PBEsol on HSE06 geometries run on aluminum nitride, substitutional Ru impurity at the Al site (Ru(Al)), charge 0, spin 1/2, about C1 symmetry, nucleus: Al with 4 N at 1.88 to 1.90 Å, 3.13 Å from the atom with the most spin (remark: the isotropic part lacks core polarization) finished: isotropic ²⁷Al hyperfine coupling a = 12.2 MHz, axial ²⁷Al hyperfine coupling b (A∥ = a + 2b) = 0.91 MHz
HSE06 run on sapphire (alumina), substitutional Sc impurity at the Al site (Sc(Al)), charge -1, spin 1/2, about C1 symmetry, nucleus: Al with 6 O at 1.84 to 2.00 Å, 2.84 Å from the atom with the most spin, mean of 2 alike (remark: the isotropic part lacks core polarization) finished: isotropic ²⁷Al hyperfine coupling a = 8.09 MHz, axial ²⁷Al hyperfine coupling b (A∥ = a + 2b) = 0.60 MHz